Simulation summary

Compound & System & Theory & Computed band gap [eV] \\
\hline
InSbSeTe₂ & atomically thin sheet & GGA-PBEsol & 0.5 \\